Computed values

SnGe2Si3 (P-3m1) by HSE => computed band gap E$_g$ 0.25 eV
triclinic NiTe$_2$O$_5$ (P$\bar{1}$, No. 2) by r2SCAN+U => computed smallest direct gap 3.10 eV
marcasite-type osmium diantimonide, element: Sb by r2SCAN+rVV10, harmonic => min ω$_{opt}$(Γ) (r2SCAN, < 0 if imaginary) 99 1/cm, max. phonon frequency at q = 0 (r2SCAN, without NAC) 235 1/cm, lowest cell-doubling phonon frequency (r2SCAN, negative if imaginary) 59 1/cm, largest imaginary phonon frequency (r2SCAN, given as negative, 0 if none) 0 1/cm, max. phonon freq. (r2SCAN) 243 1/cm, mean vibrational frequency from the r²SCAN functional 158 1/cm
CaHf3N4 (Pm-3m) by r²SCAN => volume 12.0 Å^3/atom